Simulation summary

formula, space group, case, method, remark, result
PdAuAgIn2 intermetallic, No. 156, at the lattice parameters of NiAuAgIn2, PBEsol, -, lowest optical phonon at the zone centre (negative if imaginary) 70.44 cm⁻¹
Na3VO4, I-42m, -, PBEsol, -, lowest optical phonon at the zone centre (negative if imaginary) 131.9 cm⁻¹; mean electronic relative permittivity 2.679; long-wavelength refractive index (mean over directions) 1.637; birefringence (extraordinary less ordinary index) -0.003
Al3P2Sb, P3m1, -1.6% uniaxial strain along [11-20], r2SCAN, -, lowest optical phonon at the zone centre (negative if imaginary) 65.30 cm⁻¹; mean lattice thermal conductivity at 300 K 34.31 W/(m K); lattice thermal conductivity across the c axis at 300 K 42.03 W/(m K); lattice thermal conductivity along the c axis at 300 K 18.88 W/(m K); mean lattice thermal conductivity at 300 K with a single isotope of each element 34.81 W/(m K)
HfSnSe3Te, No. 156, -, r²SCAN+rVV10, -, lowest optical phonon at the zone centre (negative if imaginary) 20.86 cm⁻¹
NbCu intermetallic, No. 123, -, LDA, -, lowest optical phonon at the zone centre (negative if imaginary) 182.5 cm⁻¹
barium lutetium oxide Ba3Lu4O9, No. 146, -0.75% [1-100] uniaxial strain, r2SCAN, -, lowest optical phonon at the zone centre (negative if imaginary) 32.92 cm⁻¹; mean electronic relative permittivity 4.014; long-wavelength refractive index (mean over directions) 2.004
cesium potassium palladium germanide CsKPdGe2, No. 187, "(10-10) biaxial strain, ε = +2%", LDA, -, lowest optical phonon at the zone centre (negative if imaginary) 24.00 cm⁻¹
LaFe2Ga2 intermetallic, No. 139, -, HSE06, doubtful: the result may have an error that comes from the set-up or the analysis, lowest optical phonon at the zone centre (negative if imaginary) -223.4 cm⁻¹